First-principles data

Task: estimate the transition-state theory on optB88-vdW//r2SCAN+rVV10 result for tris(methylcyclopentadienyl)yttrium adsorbed on a full inhibitor layer of aniline (bound by aniline + OH* → C6H6N* + H2O; 4.2 per nm²), less one molecule per cell, on non-crystalline HfO2 with 6.7 surface OH groups per square nanometer (1.19 nm² cell, gas at 10 Pa) (remark: not checked against measurements; one patch of a glass that a learned potential made; with estimated vibrations).
Answer: log10 of the equilibrium fractional coverage by the intact molecule, ignoring reactions (250 °C) -3.4

Q: What does transition-state theory on optB88-vdW//r2SCAN+rVV10 give for MoCl5 adsorbed on a full inhibitor layer of pentanenitrile (bound by BuCN → C5H8N* + ½ H2; 2.8 per nm²), less one molecule per cell, on bare TiN(100) (1.78 nm² cell, gas at 10 Pa) (remark: not checked against measurements; its electronic state is in doubt; with estimated vibrations)?
A: The log10 of the equilibrium fractional coverage by the intact molecule, ignoring reactions (400 °C) is 0.0.